DFT results

Crystal & Space group & Case & Functional & Remark & Result \\
\hline
TaNb2WS8 & P-6m2 & neutral S vacancy (site 3 of 4), 48-atom cell & MS0 & - & DOS near E$_{F}$ (about ±0.4 eV) 0.423 states/eV per atom \\
Al$_{2}$La$_{6}$NO & Fm$\bar{3}$m & Fe$_\text{Al}$, site fraction 1/8 & r²SCAN+rVV10 & doubtful: the run may have ended in a false, metastable or unconverged electronic or spin state & DOS near E$_{F}$ (about ±0.4 eV) 0.639 states/eV per atom; degree of spin polarisation around E$_{F}$ -8.36 %; M$_{tot}$ per cell 1.891 μ_B; maximum site-projected spin moment 3.352 μ_B \\